First-principles data

Ta$_2$CrRu (space group Fm$\bar{3}$m) by MACE-MPA-0 (machine-learned potential) => softest optical mode frequency at q = 0 (negative if unstable) 173.4 cm-1
AcScTeO6 (space group P312) by HSE06 => formation energy per atom -2.60 eV/atom
AgTaCl$_6$ (space group R$\bar{3}$) by PBEsol => calculated minimum direct band gap 1.853 eV
ordered Cd$_{0.6}$Zn$_{0.4}$Te (space group R3m) by Stillinger-Weber (force field) => V/N 31.6 Å³ per atom
Pt$_2$ZrS$_4$Te$_2$ (space group P3m1) by optB88-vdW => V/N 22.7 Å³ per atom
GaAl4P4Sb (space group R3m) by HSE06 => calculated minimum direct band gap 0.922 eV
MgGa$_2$Se$_4$ (space group P$\bar{4}$2m) by MS2 (remark: doubtful: it includes the strain energy of another functional's geometry) => formation energy per atom -0.82 eV/atom
AgTl$_2$AlF$_6$ (space group Fm$\bar{3}$m) by LAK => V/N 15.6 Å³ per atom